Calculated properties

Within HSE06, Ag$_3$NbSeTe$_3$ (Ima2) is found to have an E$_{form}$ of -0.41 eV per atom.
AuZn$_2$Ge (P4/mmm) was studied in r²SCAN, where its average volume per atom equals 16.4 Å³ per atom.
CaBiSe$_2$Br (C2/m) ((001) biaxial strain, ε = -0.75%) was studied in N12, where its electron effective mass m* equals 0.30 m₀.
Within HSE06, ordered CdSe$_{0.5}$Te$_{0.5}$ (P3m1) is found to have a single-crystal elastic constant C33 of 74.83 GPa, a single-crystal elastic constant C44 of 12.87 GPa, a Poisson's ratio (Hill) of 0.345, a longitudinal sound velocity v$_l$ (polycrystalline) of 3.386 km/s, a polycrystalline transverse sound velocity of 1.645 km/s and a Debye temperature from elastic wave velocities of 173.2 K.
Within GGA-PBEsol, SrCaNI (R$\bar{3}$m) (remark: doubtful) is found to have a hole effective mass (harmonic mean over directions) of 2.395 m₀.
Within HSE06, La$_2$GaO$_2$ (I4/mmm) is found to have an average volume per atom of 23.3 Å³ per atom.
C$_2$N$_4$O$_4$S$_3$ (C2/c) (at a pressure of 1.5 GPa) was studied in HSE06+D3(BJ), where its lowest zone-centre optic mode frequency (negative when imaginary) equals 45.29 cm-1.
Bi$_2$Si$_2$O$_7$ (C2/m) was studied in r²SCAN, where its average volume per atom equals 13.9 Å³ per atom.
TiMoCo4Ag2 (P-4m2) was studied in GGA-PBEsol, where its E$_{form}$ equals 0.19 eV per atom.
Pb$_2$TiRuO$_6$ (P4/mmm) was studied in MACE-MPA-0 (machine-learned potential), where its E$_{form}$ equals -1.76 eV per atom.
Within GGA-PBEsol, Ta$_2$NbSbO$_{10}$ (Pm) (remark: doubtful) is found to have an electron effective mass m* of 1.19 m₀.
Within r²SCAN, LaCoSiP (P4/nmm) is found to have a polycrystalline transverse sound velocity of 3.105 km/s and a Debye temperature from elastic wave velocities of 385.4 K.
Within GGA-PBEsol, Pt$_4$Cu$_3$AgSb$_8$ (P$\bar{3}$m1) is found to have an average volume per atom of 20.4 Å³ per atom.
Within r²SCAN, β-W-type Nb$_3$In ((001) biaxial strain, ε = -2%) is found to have a density of electronic states g(E) within roughly 0.2 eV on either side of the Fermi level of 1.338 states/eV per atom, a strain energy of 11.52 meV per atom and an average in-plane stress (tensile positive) of -5.088 GPa.
BiSF (P6$_3$mc) (using the BiSeF cell parameters) was studied in rev-vdW-DF2, where its hole effective mass (harmonic mean over directions) equals 0.849 m₀, its arithmetic mean of the Voigt and Reuss shear moduli equals 9.83 GPa, its Hill-averaged Young's modulus equals 24.80 GPa, its single-crystal elastic constant C11 equals 82.51 GPa and its single-crystal elastic constant C12 equals 24.54 GPa.
Within SOGGA, CdHg$_2$ZnTe$_4$ (I$\bar{4}$) is found to have an E$_{form}$ of -0.23 eV per atom.